Calculated properties

Calculations on the reaction NiCp(NO)* → Ni(NO)* + (Cp)* on Ni-terminated δ-Ni2Si(100) (axes b < a < c) precovered with 2.9 N(CH3)2 per nm² (1.05 nm² cell) with harmonic transition-state theory on RPBE//rev-vdW-DF2 (remark: the barrier may be too high, as the path starts above the reactants' lowest state; the layer rearranges into a higher form than its reference, and a lower one may exist; a lower path, on which other bonds change too, may exist; may be too fast, as any rise to the separated fragments isn't counted) yield a log₁₀ of the reaction probability per gas-surface collision at 300 °C, without blocking by the layer of -17.2.
With harmonic transition-state theory on RPBE//rev-vdW-DF2, we obtain for the loss of one H atom from adsorbed HCHO to the Mo(110) surface, leaving HCO* and H*, at an iodine precoverage of 6.2 atoms per nm² (surface cell area 1.12 nm²) (remark: any barrier to entering the layer is left out) a log₁₀ of the reaction probability per gas-surface collision at 300 °C, without blocking by the layer of -4.5.
With harmonic transition-state theory on RPBE//rev-vdW-DF2, we obtain for the surface reaction HCl(a) → Cl(a) + H(a) over Si-terminated TaSi<sub>2</sub>(10-12) precovered by Cl at 5.2 per nm² (surface cell area 1.53 nm²) (remark: any barrier to entering the layer is left out) a log₁₀ of the reaction probability per gas-surface collision at 300 °C, without blocking by the layer of -5.3.
Calculations on H* elimination from adsorbed Ni(iPr-amd)2 to give Ni(CH<sub>3</sub>CH(CH<sub>3</sub>)NC(CH<sub>3</sub>)NC(CH<sub>3</sub>)CH<sub>3</sub>)(iPr-amd)* on Al/Ni-terminated NiAl(110) precovered with 4.9 C<sub>2</sub>H<sub>5</sub>/nm² (1.64 nm² cell, iPr-amd: N,N'-diisopropylacetamidinate) with harmonic transition-state theory on RPBE//rev-vdW-DF2 (remark: the barrier may be too high, as the path starts above the reactants' lowest state; may be too fast, as any rise to the separated fragments isn't counted) yield a log₁₀ of the reaction probability per gas-surface collision at 300 °C, without blocking by the layer of -34.4.
Calculations on the reaction Ni(iPr-dad)2* → Ni(CH3CH(CH3)NCHCHNC(CH3)CH3)(iPr-dad)* + H* on Ni/Si-terminated NiSi(111) precovered with 3.9 I per nm² (1.54 nm² cell, iPr-dad: 1,4-diisopropyl-1,4-diazabutadiene) with harmonic transition-state theory on rev-vdW-DF2 (remark: this method missed its lab check on clean surfaces' barriers; any barrier to entering the layer is left out; may be too fast, as any rise to the separated fragments isn't counted) yield a log₁₀ of the reaction probability per gas-surface collision at 300 °C, without blocking by the layer of -2.0.
Calculations on HCOOH* → CHOH* + O*, Ru(0001), 1.9 chd nm⁻² precoverage (1.59 nm² cell, chd: 1,3-cyclohexadiene) with harmonic transition-state theory on rev-vdW-DF2 (remark: this method missed its lab check on clean surfaces' barriers; any barrier to entering the layer is left out) yield a log₁₀ of the reaction probability per gas-surface collision at 300 °C, without blocking by the layer of -3.5.
With harmonic transition-state theory on rev-vdW-DF2, we obtain for the reaction WCl6* → WCl5* + Cl* on Si-terminated tetragonal WSi2(112) precovered with 3.2 N(CH3)2 per nm² (1.24 nm² cell) (remark: this method missed its lab check on clean surfaces' barriers; any barrier to entering the layer is left out; may be too fast, as any rise to the separated fragments isn't counted) a log₁₀ of the reaction probability per gas-surface collision at 300 °C, without blocking by the layer of 0.0.
Calculations on the reaction Rh(EtCp)(cod)* → Rh(cod)* + (EtCp)* on Rh(211) precovered with 7.9 O per nm² (1.78 nm² cell, cod: 1,5-cyclooctadiene) with harmonic transition-state theory on optB88-vdW//rev-vdW-DF2 (remark: the same calculation in rev-vdW-DF2 missed its lab check on clean surfaces' barriers; any barrier to entering the layer is left out; may be too fast, as any rise to the separated fragments isn't counted) yield a log₁₀ of the reaction probability per gas-surface collision at 300 °C, without blocking by the layer of 0.0.
With harmonic transition-state theory on optB88-vdW//rev-vdW-DF2, we obtain for the reaction Ir(cod)(Cp)* → Ir(cyclo[CCH2CH2CHCHCH2CH2CH])(Cp)* + H* on Ir(211) precovered with 7.7 O per nm² (1.82 nm² cell, cod: 1,5-cyclooctadiene) (remark: the same calculation in rev-vdW-DF2 missed its lab check on clean surfaces' barriers; the barrier may be too high, as the path starts above the reactants' lowest state; the barrier may be too low, as DFT didn't follow the whole path; any barrier to entering the layer is left out; DFT didn't follow the whole path; may be too fast, as any rise to the separated fragments isn't counted) a log₁₀ of the reaction probability per gas-surface collision at 300 °C, without blocking by the layer of -0.1.
Calculations on the elementary step MoO<sub>2</sub>Cl<sub>2</sub>* → MoO<sub>2</sub>Cl* + Cl* on tetragonal MoSi<sub>2</sub>(112) (Si termination) with N(CH<sub>3</sub>)<sub>2</sub> pre-adsorbed at 4.0 per nm² (surface cell area 1.24 nm²) with harmonic transition-state theory on rev-vdW-DF2 (remark: this method missed its lab check on clean surfaces' barriers; the saddle has no imaginary mode on a rigid slab; the surface itself rearranges; any barrier to entering the layer is left out; may be too fast, as any rise to the separated fragments isn't counted) yield a log₁₀ of the reaction probability per gas-surface collision at 300 °C, without blocking by the layer of 0.0.
With harmonic transition-state theory on optB88-vdW//rev-vdW-DF2, we obtain for the reaction Si<sub>2</sub>Cl<sub>6</sub>* → 2 SiCl<sub>3</sub>* on Si-terminated C54-TiSi<sub>2</sub>(111) precovered with 3.7 CH<sub>3</sub>CH(CH<sub>3</sub>)O per nm² (surface cell area 1.36 nm²) (remark: the same calculation in rev-vdW-DF2 missed its lab check on clean surfaces' barriers; the barrier may be too high, as the path starts above the reactants' lowest state; the surface itself rearranges; the layer rearranges into a higher form than its reference, and a lower one may exist; only an estimate, as no saddle converged; may be too fast, as any rise to the separated fragments isn't counted) a log₁₀ of the reaction probability per gas-surface collision at 300 °C, without blocking by the layer of -13.2.
Calculations on SiH<sub>3</sub>N(CH<sub>3</sub>)<sub>2</sub>* → SiH<sub>2</sub>N(CH<sub>3</sub>)<sub>2</sub>* + H* over Si-terminated CoSi<sub>2</sub>(111) in the presence of 3.4 acetylacetonate (acac) per nm² (1.49 nm² cell, acac: acetylacetonate) with harmonic transition-state theory on RPBE//rev-vdW-DF2 (remark: the layer has a lower arrangement that the search missed; the surface itself rearranges; counts from the reactant's rearranged layer; the top may be too high, as its layer is in a higher form than the reactant's; may be too fast, as any rise to the separated fragments isn't counted) yield a log₁₀ of the reaction probability per gas-surface collision at 300 °C, without blocking by the layer of -34.8.